ScHfIr in Pnma
functional: r2SCAN
electric field gradient (EFG) V_zz at iridium nuclei: 23.6 ×10²¹ V/m²
η_Q(Ir): 0.22
modulus of the iridium nuclear quadrupole coupling e²Qq/h: 465 MHz
highest zero-field quadrupole resonance frequency of the Ir nuclei: 234 MHz

Sc2Pt2Zn intermetallic in P4/mbm, no. 127
functional: r2SCAN
electric field gradient (EFG) V_zz at platinum nuclei: 16.8 ×10²¹ V/m²
η_Q(Pt): 0.27